DFT results

crystal  space group  theory  enthalpy of formation [eV per atom]  observed
CaRhSi3  I4mm  PET-OMAD-S (machine-learned potential)  -0.7  -
VW3  P4/mmm  RPA@r2SCAN  -0.1  -
tetragonal NbMnRu2  P4/mmm, No. 123  HSE  -0.4  -
tetragonal HgZnPb2Bi4  I-4, No. 82  GGA-PBEsol  0.2  -
trigonal Ba2Cu  P-3m1, No. 164  r²SCAN  0.1  -
monoclinic CuAgCdSnS2Te2  C2, No. 5  HSE  -0.4  -
Ti3CN2  Cm  PET-OMAD-S (machine-learned potential)  -1.1  -
Ca3SiO5  P-43m  DFT-LDA  -3.5  Ca3SiO5 (phase not stated): formation enthalpy -688.4 kcal/mol (298 K)
tetragonal Ba2InO3Br  P4/nmm, No. 129  r2SCAN+D3(BJ)  -2.6  -
rhombohedral ordered CsI2.5Cl0.5  R-3m, No. 166  r²SCAN  -1.1  -
MgHg3S2Se2  R3m  WC  -0.5  -
orthorhombic Cu2SiS3  Imm2, No. 44  GGA-PBEsol  -0.5  -